PBEsol run on monoclinic Ta3Nb5C4N4 [Cm, monoclinic], substitutional O impurity at the N site (O(N)) (site 4 of 4), 1 in every 12 substituted finished: density of states within about 0.4 eV of the Fermi energy = 0.392 states/eV per atom
HLE17 run on Sc5N4 [R-3m], P substituting for N (site 1 of 2), 6.25% P finished: density of states within about 0.4 eV of the Fermi energy = 0.365 states/eV per atom
r2SCAN+SOC run on tetragonal Y2Pd4ZnSi3 [P-4m2, tetragonal] finished: density of states within about 0.4 eV of the Fermi energy = 0.486 states/eV per atom
LDA run on orthorhombic MnFeGe [Pnma, orthorhombic] finished: density of states within about 0.4 eV of the Fermi energy = 0.540 states/eV per atom, degree of spin polarisation around E_F = -50.64 %, largest local spin magnetic moment μ_spin = 3.132 Bohr magnetons
HSE06+D3(BJ) run on Sn3PtS5Te3 [Cm] finished: density of states within about 0.4 eV of the Fermi energy = 0.056 states/eV per atom
HSE06 run on orthorhombic Ti5GeSi2 [Ama2, orthorhombic], substitutional Hf impurity at the Ti site (Hf(Ti)) (site 4 of 5), 1 in every 20 substituted finished: density of states within about 0.4 eV of the Fermi energy = 0.407 states/eV per atom
optB88-vdW run on cubic MgRuIrGe [F-43m, cubic], neutral Ir on the Ru site (Ir(Ru)), 32-atom host supercell finished: density of states within about 0.4 eV of the Fermi energy = 0.359 states/eV per atom
HSE06 run on trigonal Y2Zn6Ge3 [P31m, trigonal], neutral Ge interstitial (Ge(i)), 33-atom host supercell finished: density of states within about 0.4 eV of the Fermi energy = 0.177 states/eV per atom
PBEsol+SOC run on copper molybdate-III (remark: not the ground state) finished: density of states within about 0.4 eV of the Fermi energy = 0.201 states/eV per atom, largest local spin magnetic moment μ_spin = 0.557 Bohr magnetons, maximum absolute local orbital moment = 0.071 Bohr magnetons
EV93 run on trigonal Sc3ZnAl3Ge2 [P31m, trigonal], neutral Al interstitial (Al(i)), 27-atom host supercell finished: density of states within about 0.4 eV of the Fermi energy = 0.461 states/eV per atom
optB88-vdW run on monoclinic Ta2PdS6 [C2/m, monoclinic], substitutional Se impurity at the S site (Se(S)) (site 2 of 3), 1 in every 18 substituted finished: density of states within about 0.4 eV of the Fermi energy = 0.123 states/eV per atom
EV93 run on cubic TiFe2Ir [F-43m, cubic], neutral Fe vacancy defect (v(Fe)) (next to 4 Fe and 4 Ti), 32-atom host supercell finished: density of states within about 0.4 eV of the Fermi energy = 0.532 states/eV per atom, degree of spin polarisation around E_F = -17.49 %, total spin moment m_s of the cell = 36.84 Bohr magnetons, largest local spin magnetic moment μ_spin = 2.915 Bohr magnetons
HSEsol run on tetragonal YPdAl5 [P4/mmm, tetragonal] finished: density of states within about 0.4 eV of the Fermi energy = 0.255 states/eV per atom
HSEsol run on monoclinic Mo8P5 [Pm, monoclinic] finished: density of states within about 0.4 eV of the Fermi energy = 0.410 states/eV per atom
LDA run on Ir3NiSi2 [P-4m2], neutral Ir vacancy (site 3 of 3), 24-atom cell finished: density of states within about 0.4 eV of the Fermi energy = 0.634 states/eV per atom
r2SCAN run on monoclinic Pd2Au2AgCu2 [C2/m, monoclinic], neutral Pd vacancy defect (v(Pd)), 28-atom host supercell finished: density of states within about 0.4 eV of the Fermi energy = 0.294 states/eV per atom